Simulation summary

| crystal | case | theory | remark | result |
|---|---|---|---|---|
| amorphous-phase La<sub>2</sub>Si<sub>2</sub>O<sub>7</sub> | reaction La-O + H2 → La-H + H-O of one molecule with one La-O bond, for cleavage of one typical La–O bond of length 2.64 Å, La center bound to 8 O, departing O bound to 1 Si and 3 La, angles at O of 94°, 98° and 113° to the bond | transition-state theory on r²SCAN+rVV10 | not checked against measurements; a learned potential made the glass; other bonds change too; the search is unsure in glasses with a metal; the attacked bond doesn't fully break; no tunnelling or back reaction | decadic logarithm of the rate coefficient in s⁻¹ for a molecule in the site neighbouring the bond at 400 °C -2.9; decadic logarithm of the rate in s⁻¹, normalised per bond, with the dissolved molecules in equilibrium with 1 bar of gas at 400 °C -9.9; decadic logarithm of the rate coefficient in s⁻¹ for a molecule in the site neighbouring the bond at 900 °C 3.5; decadic logarithm of the rate in s⁻¹, normalised per bond, with the dissolved molecules in equilibrium with 1 bar of gas at 900 °C -3.0 |
| Si<sub>52</sub>N<sub>56</sub>H<sub>16</sub> supercell representing Si-rich amorphous SiN:H with 13 at% H | reaction Si-H + HBr → Si-Br + H2 of one molecule with one Si-H bond, H bound to 1 Si is displaced from Si with 2 H and 2 N ligands, at a single representative 1.49 Å bond | transition-state theory on r²SCAN+rVV10 | not checked against measurements; the glass is a bond-switching model; may be several orders of magnitude too high; no tunnelling or back reaction | decadic logarithm of the rate coefficient in s⁻¹ for a molecule in the site neighbouring the bond at 25 °C 9.2; decadic logarithm of the rate in s⁻¹, normalised per bond, with the dissolved molecules in equilibrium with 1 bar of gas at 25 °C -17.7 |
| outward migration of C at the FM Co(0001) surface | carbon at 2.1 atoms per nm², moving from its lowest energy minimum at depths of 2.15 to 4.3 Å to its lowest at depths up to 2.15 Å | RPBE + harmonic transition-state theory on rescaled rev-vdW-DF2 geometries and vibrations | the same calculation in rev-vdW-DF2 missed its lab check; a lower route may have been missed | log10 of the rate coefficient in 1/s at 200 °C -5.4; log10 of the rate coefficient in 1/s at 300 °C -2.2; log10 of the rate coefficient in 1/s at 400 °C 0.1 |
| inward diffusion of N at the Si/Ti-terminated TiSi(210) surface | axes b < c < a, the most weakly bound atom of an adsorbed layer of 10.3 N atoms/nm² (10 per cell), with the others left on the surface, from its most stable site up to 2.15 Å deep to that 2.15 to 4.3 Å deep | r²SCAN+rVV10 + harmonic transition-state theory on rescaled rev-vdW-DF2 geometries and vibrations | not checked against measurements; the layer reconstructs the surface, and other reconstructions may be lower | log10 of the rate coefficient in 1/s at 200 °C -9.3; log10 of the rate coefficient in 1/s at 300 °C -5.4; log10 of the rate coefficient in 1/s at 400 °C -2.7 |
| F in-diffusion at Al-terminated NiAl(100) | initial state: most stable surface site, final state: most stable subsurface site down to 2.15 Å, moving atom: the most weakly adsorbed of 3 F per cell (4.5 nm⁻²), others remain adsorbed | RPBE + harmonic transition-state theory on rescaled rev-vdW-DF2 geometries and vibrations | not checked against measurements; metastable, as a structure with another adatom moved lies lower; the saddle leads to a state with another adatom moved | log10 of the rate coefficient in 1/s at 200 °C -36.7; log10 of the rate coefficient in 1/s at 300 °C -28.0; log10 of the rate coefficient in 1/s at 400 °C -22.0 |
| amorphous WO3 | reaction W-O + H2 → W-H + H-O of one molecule with one W-O bond, at one 2.02 Å bond picked as typical, with the attacked W bonded to 5 O, and the leaving O to 2 W at an angle of 170° to the bond | transition-state theory on r²SCAN+rVV10 | not checked against measurements; a learned potential made the glass; its cells are open ones, with large voids; may be several orders of magnitude too high; the search is unsure in glasses with a metal; reducing the cations instead may be far more favourable; rough, as the saddle's unstable mode wasn't resolved; the attacked bond doesn't fully break; no tunnelling or back reaction | decadic logarithm of the rate coefficient in s⁻¹ for a molecule in the site neighbouring the bond at 25 °C -23.6; decadic logarithm of the rate in s⁻¹, normalised per bond, with the dissolved molecules in equilibrium with 1 bar of gas at 25 °C -25.4 |
| amorphous-phase GeSe<sub>2</sub> | reaction Ge-Se + H2O → Ge-OH + H-Se of one molecule with one Ge-Se bond, one representative site, d(Ge–Se) = 2.36 Å, ∠Ge–Se–Ge = 95°, attacked Ge bound to 4 Se, leaving Se to 2 Ge | transition-state theory on r²SCAN+rVV10 | not checked against measurements; a learned potential made the glass; may be several orders of magnitude too high; a higher saddle may lie on the way; no tunnelling or back reaction | decadic logarithm of the rate coefficient in s⁻¹ for a molecule in the site neighbouring the bond at 25 °C -7.6; decadic logarithm of the rate in s⁻¹, normalised per bond, with the dissolved molecules in equilibrium with 1 bar of gas at 25 °C -7.6 |
| inward diffusion of C at the Si-terminated MnP-type RhSi(011) surface | axes b < a < c, 1.3 C atoms/nm², from its most stable site up to 2.15 Å deep to that 2.15 to 4.3 Å deep | RPBE + harmonic transition-state theory on rescaled rev-vdW-DF2 geometries and vibrations | not checked against measurements | log10 of the rate coefficient in 1/s at 200 °C 1.0; log10 of the rate coefficient in 1/s at 300 °C 3.2; log10 of the rate coefficient in 1/s at 400 °C 4.7 |